Computed values

Crystal  Symmetry  Case  Functional  Result
tetragonal RhNiAl₂  No. 123  uniaxial strain ∥ [001]: +1.2%  DFT-r2SCAN  calculated band gap 0.0 eV
Rb3CoO3  P21/c  -  PBE+U  largest spin moment on one atom 2.920 μB